Calculated properties

Crystal; Symmetry; Case; Theory; Remark; Result
Mo3ReS6Se2; Imm2, No. 44; Ta-for-Mo substitution (next to 6 S), site fraction 1/6; r²SCAN+D3(BJ)-ATM; -; density of states within about 0.4 eV of the Fermi level 0.148 states/eV per atom
ScNi2Al; Fm-3m; Zn substituting for Ni, 1 in 16; GGA-PBEsol; -; density of states within about 0.4 eV of the Fermi level 0.602 states/eV per atom
RbSnCl2I(001) surface; P21/m, No. 11; 8.2 Å thick film; r²SCAN; -; electron affinity 2.87 eV
Pb2CdSeTe2; P3m1, No. 156; -; r²SCAN; -; "lattice constant a 4.425 Å; lattice constant c 10.84 Å"
In4AlGa7P6As6; P1; -; PET-OMAD-S+D3(BJ) (machine-learned potential); -; "shear modulus (Hill average) 33.96 GPa; Young's modulus (Hill average) 87.97 GPa; highest zone-centre vibration of the computed cell 398.5 cm⁻¹; energy of mixing from In2Ga4P3As3 and In2Al4P3As3 in the P1 structure 2.270 meV/atom; Poisson's ratio (Hill average) 0.295; Vickers hardness (empirical estimate) 5.128 GPa"
BaCaZnSe3; Cmcm; Na substituting for Ca, 1 in 6; r²SCAN; -; "theoretical widest gap near the Fermi level 2.359 eV; theoretical gap between filled and empty levels 0.000 eV"
Ba3FeO4; R-3c, No. 167; Ga-for-Fe substitution, site fraction 1/4; DD-r²SCANH; doubtful; net spin moment of the cell 11 μB
cubic palladium diselenide; -; Mg-for-Pd substitution, site fraction 1/8; rev-vdW-DF2; -; density of states within about 0.4 eV of the Fermi level 0.549 states/eV per atom
FeZn2; I41/amd, No. 141; -; r²SCAN; -; lowest optical phonon at the zone centre (negative if imaginary) 93.83 cm⁻¹
KAg2PSe4(100) surface; I-42m, No. 121; 3.4 Å thick film; HISS; doubtful: it includes the strain energy of another functional's geometry; surface energy 0.17 J/m²
scheelite rubidium perrhenate(001) surface; -; 9.7 Å thick film; GGA-PBEsol; -; theoretical band gap 4.34 eV
MgY2Pd3Al4; P-4m2, No. 115; neutral Pd-site vacancy (8-fold site), 40 atoms per supercell; r²SCAN; -; density of states within about 0.4 eV of the Fermi level 0.547 states/eV per atom
Zr2IrP; P21/m, No. 11; -; rev-vdW-DF2; -; density of states within about 0.2 eV of the Fermi level 0.723 states/eV per atom
InGaP2; P3m1; neutral In vacancy, 36-atom cell, from the pure elements; r²SCAN; doubtful; defect formation energy 4.17 eV
2H-copper aluminum oxide; P63/mmc, No. 194; Pt-for-Al substitution, site fraction 1/8; HSE; -; theoretical widest gap near the Fermi level 2.257 eV
Nb3MoCN2(100) surface; Immm, No. 71; 8.7 Å thick film; r²SCAN; -; surface energy 1.72 J/m²
Be2Zn2STe3; P-4m2, No. 115; Cu-for-Be substitution, site fraction 1/8; HSE; -; "theoretical widest gap near the Fermi level 2.009 eV; theoretical gap between filled and empty levels 0.000 eV"
HfZrMnFe; F-43m, No. 216; neutral Zr-on-Hf antisite defect, 32 atoms per supercell, pure elements as reference; SevenNet-l3i5 (machine-learned potential); -; defect formation energy 0.27 eV
Nb3B2; P4/mbm, No. 127; Br-for-B substitution, site fraction 1/12; GGA-PBEsol; -; substitution energy 3.88 eV
Be2Hf; P6/mmm; Li substituting for Be, 1 in 24; r²SCAN; -; "lattice constant a 3.801 Å; lattice constant c 3.165 Å; mean distance from the doped site to its 3 nearest neighbours 2.262 Å; change in volume per atom 1.206 %"
Ir2Co2PtAl5; P-1, No. 2; Ga-for-Al substitution (next to 6 Al, 3 Co, 4 Ir and 1 Pt), site fraction 1/15; r²SCAN; -; "lattice constant a 4.050 Å; lattice constant b 5.146 Å; lattice constant c 6.903 Å; mean distance from the doped site to its 14 nearest neighbours 2.740 Å; change in volume per atom 0.217 %"
K2CaCdSb2; P-4m2, No. 115; Bi-for-Cd substitution, site fraction 1/4; GGA-PBEsol; -; substitution energy 1.14 eV
CdHg2Zn3Se6; Pmm2; neutral Se vacancy (site 5 of 6), 24-atom cell; r²SCAN; -; "mean outward shift of the defect site's first shell of neighbours -0.186 Å; largest shift of a host atom 1.796 Å"
KSrBr3; Cmcm, No. 63; Se-for-Br substitution (next to 2 K and 2 Sr), site fraction 1/18; GGA-PBEsol; -; "net spin moment of the cell 1 μB; largest spin moment on one atom 0.709 μB"
Cd3O2S; Cc, No. 9; Zn-for-Cd substitution (next to 3 O), site fraction 1/18; r²SCAN; -; "theoretical widest gap near the Fermi level 0.450 eV; theoretical gap between filled and empty levels 0.450 eV"
Pd7AlGe2(100) surface; I4/mmm, No. 139; 4.0 Å thick film; HISS; -; density of states within about 0.2 eV of the Fermi level 0.304 states/eV per atom
AgZnGaTe3; Cm; (010) surface, 10.8 Å film; r²SCAN; -; surface energy 0.26 J/m²
Cd4ZnSe2Te3; Imm2, No. 44; -; GGA-PBEsol; -; "transverse speed of sound in a polycrystal 1.671 km/s; elastic Debye temperature 179.1 K"
Ta4V4GaGe3; P2/m, No. 10; -; GGA-PBEsol; -; bulk modulus 203 GPa
Ta5W4Co; P4/mmm, No. 123; -; r²SCAN; -; density of states within about 0.4 eV of the Fermi level 0.703 states/eV per atom
In5Al3P3As5; Pm, No. 6; -; PBEsol0; -; "theoretical widest gap near the Fermi level 2.071 eV; theoretical gap between filled and empty levels 2.071 eV"
Ti3Ru(110) surface; P4/mmm, No. 123; 8.6 Å thick film; HSE; -; theoretical band gap 0.00 eV